We ran r2SCAN ΔSCF on r2SCAN+rVV10 geometries on a surface O atom (bonded to Zn, and to Hf of the adsorbate; accepting an H bond from O; 0.5 Å above the adsorbate-free surface's top heavy atom) beside the adsorbed product of the step O-H* + Hf(NMe2)4 → O-Hf(NMe2)3* + HNMe2 on hydroxyl-covered wurtzite-type ZnO(0001) bearing 5.6 bridge-bonded OH groups per square nanometer (coverage 0.92 per nm²) (remark: its lab check passed, but had no case like this; the slab has an unscreened polarization field; the product may have lower forms) and found that its O 1s core-level shift from the substrate line (final-state part only) is 0.17 eV.